{"formula": "diamond cubic Si", "sg": "Fd-3m", "case": "N on Si's site next to Sn on Si's site, net spin 1 μB at charge 0 and 0 μB at charge -1", "xc": "r2SCAN + one-dimensional multiphonon theory with HSE06 coupling", "remark": "such values missed their lab check badly, and real capture can be far faster", "direct multiphonon electron capture cross-section at room temperature, charge state 0 [cm²]": 1.4e-14}
{"formula": "AlAs", "case": "interstitial Ru, in the lowest-energy configuration along its migration path", "xc": "PBEsol", "remark": "not checked against measurements", "isotropic elastic dipole in charge state 0 (positive for lattice expansion) [eV]": 1.7}
{"formula": "monoclinic HfO₂(-111) with hydroxyl coverages of 2.3 OH/nm² (terminal) and 2.3 OH/nm² (bridging)", "case": "reaction O-GaEt2* + H2O → O-GaEt(OH)* + C2H6 (co-reactant's ligand exchange; following O-H* + GaEt3 → O-GaEt2* + C2H6; the grafted Ga is bonded to one O and one OH of the surface), slab model with a 1.31 nm² lateral cell", "xc": "ωB97M-V//r2SCAN+rVV10", "remark": "r2SCAN+rVV10 missed its lab check on barriers; a higher saddle may lie on the way; the barrier may be largely the molecule's release from another site; the saddle covers only a later part of the step; the saddle covers only part of the step", "ΔE‡_rev (adsorbed products) [eV]": 2.11}
{"formula": "triclinic Ge₄Se₃S", "sg": "P-1", "case": "Ge-site Li, ordered alloy, Wyckoff position 2i with 1 S and 2 Se neighbors at an average distance of 2.53 Å", "xc": "r2SCAN+rVV10", "nearest-neighbour distance dNN of Li (neighbour: S), charge -1 [Å]": 2.40, "Li off-site displacement, q = -1 [Å]": 0.25}
{"formula": "fluorinated anatase TiO₂(101) slab with F densities of 5.2 nm⁻² (terminal) and 5.2 nm⁻² (bridging)", "case": "Si atom (in H2ISi; bonded to 2 H and I, and to F of the surface) of reacted SiH2I2 (split into FH2ISi (with F from the slab, with no bond to the surface) and I (on Ti)), coverage 0.86 × 10¹⁴ cm⁻²", "xc": "HSE06 ΔSCF on r2SCAN+rVV10 geometries", "remark": "its lab check passed, but had no case like this; other products may be lower", "Si 2p3/2 core-level binding energy (CLBE, from the surface's pre-adsorption vacuum level, aligned to one measured peak) [eV]": 108.18}
{"formula": "bulk MgCl2", "sg": "R-3m", "case": "etch reaction MgCl2(s) + 2 Hacnac(g) → Mg(acnac)2(g) + 2 HCl(g) (acnac = 4-iminopent-2-en-2-olate)", "xc": "RPBE//r2SCAN+rVV10", "remark": "only r2SCAN+rVV10 has a lab check's verdict", "overall reaction energy per atom removed [eV]": 1.28}
{"formula": "β-Ga2O3", "sg": "C2/m", "case": "Be on Ga's site next to In on Ga's site, charge -1, on the Ga site with 4 O at 1.84 to 1.87 Å and the Ga site with 6 O at 1.94 to 2.07 Å, atom: O with 1 Be at 1.65 Å, 1 Ga at 1.91 Å and 1 In at 2.08 Å, 1.7 Å from the defect", "xc": "r2SCAN ΔSCF", "remark": "such values missed their lab check", "O 1s core-level shift relative to the same site in the perfect crystal [eV]": -1.14, "O 1s BE shift referenced to the mean over O sites in the pristine host [eV]": -1.36, "initial-state term of ΔEB(O 1s) (defective minus perfect crystal, same site) [eV]": -1.17, "final-state relaxation contribution to the O 1s BE shift from the perfect-lattice value at the same site [eV]": 0.03}
{"formula": "P-doped amorphous SiO2 (PSG) with eight Si atoms for every P atom (simulation cell Si₃₂P₄O₇₄)", "case": "reaction P-O + H2S → P-SH + H-O of one molecule with one P-O bond, at the saddle point for breaking a typical 1.58 Å bond between the P under attack (4 O neighbors) and the leaving O (2 P neighbors, bond angle 132°)", "xc": "r2SCAN+rVV10", "remark": "the glass is a bond-switching model; the highest of 2 saddles; a higher saddle may lie on the way", "attacked-P Bader charge [e]": 3.59, "leaving O Bader charge [e]": -1.54, "q_Bader(S of the molecule) [e]": -0.35, "Bader charge of the transferred hydrogen [e]": 0.53}
{"formula": "ZnSe", "case": "Zn vacancy defect, total magnetic moment 1 μB for q = -1 and 0 μB for q = -2", "xc": "r2SCAN", "generalized coordinate change ΔQ, charge states -1/-2 [amu^½ Å]": 1.57, "largest single-atom relaxation between charge states -1 and -2 [Å]": 0.07}
{"formula": "amorphous In-Ga oxide (In:Ga = 1:5)", "case": "Ga atom (bonded to 4 O; 3.64 Å from the defect) at an O vacancy holding one H (charge +1; as H on metal; the missing O was bonded to 1 In and 2 Ga; nearest metals Ga at 1.9 Å, Ga at 2.1 Å, In at 2.2 Å, Ga at 3.6 Å and Ga at 3.6 Å)", "xc": "r2SCAN", "remark": "such values missed their lab check; a learned potential made the glass", "⁷¹Ga quadrupole coupling constant (C_Q) [MHz]": 32.0, "asymmetry parameter of the nuclear quadrupole interaction": 0.69}
{"formula": "GaAs(110), with one OH on each top Ga and one H on each top As", "case": "surface O atom (bonded to H and Ga, and to Al of the adsorbate; level with the adsorbate-free surface's top heavy atom) beside the adsorbed product of the step O-H* + AlMe3 → O-AlMe2* + CH4, coverage 0.74 per nm²", "xc": "HSE06 ΔSCF on r2SCAN+rVV10 geometries", "remark": "its lab check passed, but had no case like this; the surface is metastable, as it has a lower form; the product may have lower forms", "O 1s core-level binding energy (CLBE, from the surface's pre-adsorption vacuum level, aligned to one measured peak) [eV]": 537.07}
{"formula": "amorphous indium-zinc oxide (2:1 In:Zn)", "case": "O atom (bonded to 3 In and 1 Zn; 3.59 Å from the defect) at interstitial H (charge +1; as a hydroxyl; nearest metals Zn at 2.4 Å, Zn at 2.5 Å, In at 2.6 Å, Zn at 2.6 Å and Zn at 3.0 Å)", "xc": "r2SCAN", "remark": "such values missed their lab check; a learned potential made the glass; the sign means little, as η is near 1", "¹⁷O quadrupole coupling constant (C_Q) [MHz]": 1.39, "asymmetry parameter of the nuclear quadrupole interaction": 0.94}
{"formula": "a-In–Ga–Zn–O with cation ratio In:Ga:Zn = 5:1:6", "case": "O atom (neighbours Zn at 1.94 Å (which has 3 O), Zn at 1.97 Å (4 O), Zn at 1.99 Å (3 O), Zn at 2.03 Å (4 O); 2.61 Å from the defect) at an O vacancy (charge 0; the missing O was bonded to 2 In and 2 Zn; nearest metals In at 1.7 Å, Zn at 1.7 Å, In at 2.4 Å, Zn at 2.7 Å and Zn at 3.1 Å), smeared by 1 eV, energy axis anchored to the peak position measured for ZnO", "xc": "r2SCAN with a full core hole", "remark": "not checked against measurements; a learned potential made the glass", "maximum cross-section σ_max of the 1st of 3 O K-edge absorption peaks [Mb]": 1.11, "X-ray absorption cross-section σ at the 2nd of 3 O K-edge peaks [Mb]": 0.81, "photoabsorption cross-section σ at the 3rd of 3 O K-edge peaks [Mb]": 0.39}
{"formula": "Bi at the Σ17 (530)[001] symmetrical tilt grain boundary in body-centred cubic Mo", "case": "solute swapped for a Mo atom 0.5 Å from the plane of the boundary, one per 0.87 nm² of boundary area", "xc": "r2SCAN", "remark": "this method missed its lab check", "solute segregation energy, referenced to a substitutional site in bulk Mo (negative values favour segregation) [eV]": -0.69}
{"formula": "pristine surface of amorphous Al₂O₃", "case": "surface O atom (bonded to 2 Al, and to C of the adsorbate; 0.1 Å above the adsorbate-free surface's top heavy atom) beside intact adsorbed acetylacetone (enol), coverage 0.90 × 10¹⁴ cm⁻²", "xc": "r2SCAN on r2SCAN+rVV10 geometries", "remark": "one small patch, and a learned potential made the glass; at best metastable, as a reacted form is lower", "net Bader charge of the oxygen atom in the ground state [e]": -1.41, "Bader charge on O in the core-hole state, including the charge of the hole [e]": -0.81}
{"formula": "cubic PtAl₂", "sg": "Fm-3m", "case": "C1 (fluorite) structure, fully relaxed tensile deformation in the [210] direction", "xc": "r2SCAN", "remark": "past the first instability in r2SCAN", "volumetric strain at a tensile strain of 25% [%]": 8.3, "volumetric strain at a tensile strain of 27.5% [%]": 9.7, "volumetric strain at a tensile strain of 30% [%]": 10.8, "volumetric strain at a tensile strain of 32.5% [%]": 12.1, "volumetric strain at a tensile strain of 35% [%]": 13.4, "volumetric strain at a tensile strain of 37.5% [%]": 14.8}
{"formula": "transition state of the gas-phase abstraction Ni(dmap)2 + OH → Ni(CH3N(CH2)CH2CH(CH3)O)(dmap) + H2O", "case": "doublet path; dmap: 1-dimethylamino-2-propoxide", "xc": "ωB97X-V", "bond-breaking C···H distance [Å]": 1.17, "C–H Mayer BO (bond being broken)": 0.77, "length of the forming O–H bond [Å]": 1.64, "Mayer bond index for the forming O-H bond": 0.19}
{"formula": "Si₂H₆ on the clean TiN(111) surface, Ti-terminated", "case": "coverage 1.08 per nm², reacted: split into Si2H3 (on Ti) and 3 × H (on Ti), 3 Si-H bonds opened", "xc": "rev-vdW-DF2", "remark": "the same calculation in r2SCAN+rVV10 missed its lab check; other products may be lower", "energy change on reactive adsorption of the gas-phase molecule (negative if exothermic) [eV]": -7.36}
{"formula": "Si_C near the 4H-SiC(0001)/Al₂O₃ interface", "case": "C-face (000-1) 4H-SiC/Al₂O₃ interface 2, 0.5 Å into the 4H-SiC, 1O+3Si coordination", "xc": "HSE06", "remark": "one site in one model; a metastable level; involves a charge that breaks a bond of the interface's own; not converged with the cell's size; this method missed its lab check", "ε(0/-1) − E_VBM, 4H-SiC [eV]": 1.91, "0/-1 transition level below the CBM of 4H-SiC [eV]": 1.23, "0/-1 trap level above the valence band edge of amorphous Al₂O₃ [eV]": 4.36, "E_CBM(a-Al₂O₃) − ε(0/-1) [eV]": 1.08, "ε(-1/-2) − E_VBM, 4H-SiC [eV]": 1.25, "-1/-2 transition level below the CBM of 4H-SiC [eV]": 1.88}
{"formula": "hydroxylated hexagonal La₂O₃(0001) (10.0 OH nm⁻²)", "case": "reaction O-H* + O-AlMe2* → (O)2AlMe* + CH4 (later ligand exchange; following O-H* + AlMe3 → O-AlMe2* + CH4; the grafted Al is bonded to one O and one OH of the surface), slab model with a 1.20 nm² lateral cell", "xc": "ωB97M-V//r2SCAN+rVV10", "remark": "not checked against measurements; may be largely strain; other bonds change too", "reaction energy ΔEr to the isolated products [eV]": 0.29, "ΔEr to the adsorbed product state, prior to desorption [eV]": 0.06, "desorption energy E_des (gaseous product) [eV]": 0.23}
{"formula": "amorphous In-Ga-Zn oxide (In:Ga:Zn = 1:4:1)", "case": "O atom (bonded to 3 Ga and 1 Zn; 3.49 Å from the defect) at an O vacancy holding two H (charge 0; as two H on metals; the missing O was bonded to 1 In, 1 Ga and 2 Zn; nearest metals Zn at 1.9 Å, Zn at 2.0 Å, In at 2.2 Å, Ga at 2.3 Å and Ga at 3.6 Å)", "xc": "r2SCAN", "remark": "such values missed their lab check; a learned potential made the glass; includes a lasting rearrangement of the glass", "¹⁷O quadrupole coupling constant (C_Q) [MHz]": -2.91, "asymmetry parameter of the nuclear quadrupole interaction": 0.49}
{"formula": "wurtzite GaN", "sg": "P63mc", "case": "S on N's site next to a vacancy of Ga, charge -1, spin 1/2, about C1 symmetry, nucleus: N with 3 Ga at 1.93 to 1.94 Å, with the most spin", "xc": "r2SCAN on HSE06 geometries", "remark": "in a test radical the isotropic part was over 25% off the all-electron value", "¹⁴N isotropic hyperfine coupling constant [MHz]": 62.3, "¹⁴N dipolar HFCC A_dip (A∥ = A_iso + 2A_dip) [MHz]": 37.9}
{"formula": "solid Mn(hfac)2(H2O)2", "case": "molecular crystal, SG C2/c, 2 f.u./primitive cell, disordered structure treated as ordered", "xc": "rev-vdW-DF2", "average Mn-O bond distance [Å]": 2.153, "shortest intermolecular d(O···H) [Å]": 1.79, "shortest intermolecular d(C···H) [Å]": 2.69, "shortest nonbonded O...O distance between molecules [Å]": 2.73, "shortest intermolecular d(Mn···O) [Å]": 3.63}
{"formula": "homogeneous gas-phase protolytic reaction between TaI₅ and HBr producing TaBrI₄ and HI", "xc": "ωB97M-V//ωB97X-D3(BJ)", "remark": "this method missed its lab check on transition metals' reaction enthalpies", "enthalpy of reaction at 298 K [kJ mol⁻¹]": -16.6, "Gibbs free energy change for the reaction at 100 °C and 1 bar [kJ mol⁻¹]": -19.6, "Gibbs free energy change for the reaction at 200 °C and 1 bar [kJ mol⁻¹]": -20.5, "Gibbs free energy change for the reaction at 300 °C and 1 bar [kJ mol⁻¹]": -21.5, "Gibbs free energy change for the reaction at 400 °C and 1 bar [kJ mol⁻¹]": -22.5}
{"formula": "gaseous W(CO)4(NH3)", "case": "name: amminetetracarbonyltungsten", "xc": "G0W0@ωB97X-D3(BJ)//ωB97X-D3(BJ)", "remark": "not checked against measurements", "EB of occupied level 7 (numbered from the HOMO, degenerate levels grouped) [eV]": 14.4, "EB of occupied level 8 (numbered from the HOMO, degenerate levels grouped) [eV]": 14.7, "EB of occupied level 9 (numbered from the HOMO, degenerate levels grouped) [eV]": 15.1, "EB of occupied level 10 (numbered from the HOMO, degenerate levels grouped) [eV]": 15.7, "EB of occupied level 11 (numbered from the HOMO, degenerate levels grouped) [eV]": 17.6, "EB of occupied level 12 (numbered from the HOMO, degenerate levels grouped) [eV]": 18.3}
{"formula": "wet-etch step in which HF in water breaks the Mo-O bond of the MoO₃ cluster model MoO₂(OH)-OMoO₂OH", "case": "explicit solvation by 4 further H2O, 1 mol dm⁻³ etchant, mechanism in which the metal first coordinates the new ligand", "xc": "ωB97M-V/C-PCM//B3LYP-D4", "remark": "this method missed its lab check; the change with temperature is unreliable; the metal has fewer neighbors than in many solids, so may react far more easily than its film; the metal may hold too few waters; ωB97M-V's barriers on metals are below measured ones; forms with a further bridge, which can be much lower, were left out", "log₁₀(k_TST/s⁻¹) per bond (80 °C, [etchant] = 1 M)": 4.8}
{"formula": "the gas-phase reaction GaMe2(CF3) → GaMe2 + CF3", "xc": "a collision-limit estimate on ωB97M(2)//PBE0-D3(BJ)", "remark": "not checked against measurements", "common logarithm of an upper bound on the high-pressure-limit rate constant in s⁻¹ at 200 °C": -17.3, "common logarithm of an upper bound on the high-pressure-limit rate constant in s⁻¹ at 300 °C": -11.1, "common logarithm of an upper bound on the high-pressure-limit rate constant in s⁻¹ at 400 °C": -6.7}
{"formula": "short-circuited NbN(001)/Hf₀.₅Zr₀.₅O₂(001)/NbN(001) heterostructure with Hf₀.₅Zr₀.₅O₂ in the polar orthorhombic phase (Pca2_1)", "case": "single-domain ordered-alloy slab with 8 cation planes, rock-salt-structured NbN strained to match it, abrupt contacts, P = 0 for cubic fluorite", "xc": "LDA on r2SCAN+rVV10 geometries", "remark": "the same calculation in r2SCAN+rVV10 missed its lab check; the electrode is strained by up to 6.6%; includes any change in the interface's bonding", "change in electron Schottky barrier height on polarization reversal (P away from minus toward the electrode) [eV]": 1.11}
{"formula": "SiH₂I₂* → SiHI₂* + H* step on CsCl-type RuSi(110) with Ru/Si termination and a tmm precoverage of 2.1 nm⁻²", "case": "0.97 nm² cell, tmm: trimethylenemethane", "xc": "rev-vdW-DF2", "remark": "this method missed its lab check on clean surfaces' barriers; the surface itself rearranges; the layer rearranges into a higher form than its reference, and a lower one may exist; it may split as it lands; the barrier may be too low, as DFT didn't follow the whole path", "Ea from the adsorbed reactant [eV]": 0.11}
{"formula": "aqueous oxidation of the Ge-Ge bond of Ge(OH)2-Ge on an edge of a ten-atom cage cut from germanium and capped with H, as on a (100) face (a cluster model of germanium) by H2O2", "case": "3 extra explicit waters, c(etchant) = 1 mol/L, oxidation in one step", "xc": "LC-ωPBE-D3(BJ)/SMD//B3LYP-D4", "remark": "this method missed its lab check", "Gibbs free energy of the reactant complex relative to the separated reactants at 25 °C [kJ mol⁻¹]": 10.7, "activation Gibbs energy ΔG‡ with respect to separated reactants, 2 Ge–O bonds forming as Ge–Ge and O–O bonds break, 25 °C [kJ mol⁻¹]": 150.1, "ΔG of the product complex vs. separated reactants (25 °C) [kJ mol⁻¹]": -353.8}
{"formula": "wurtzite CdSe (P6₃mc) with an Cl-for-Se substitution of 6.25%, 1.1×10²¹ per cm³", "case": "periodic doping, neutral charge state, lattice vectors held at pristine r2SCAN+rVV10 values, SOC off", "xc": "LAK on r2SCAN geometries", "remark": "the same calculation in HSE06 missed its lab check", "Fermi level position with respect to the valence band edge (EF − Ev) [eV]": 2.688, "increase in the optical absorption threshold energy [eV]": 1.300, "electron effective mass from the plasma frequency [mₑ]": 0.479, "ωp (unscreened) [eV]": 1.78}
{"formula": "hexagonal TaSi₂", "sg": "P6₂22", "case": "B bound to the Si vacancy, B with 7 Si and 5 Ta neighbors, incl. vacancy formation, μ_B from α-rhombohedral B, μ_Si from pure Si", "xc": "r2SCAN+rVV10 on rescaled r2SCAN geometries", "remark": "not checked against measurements", "solution energy without ZPE correction [eV]": 1.44}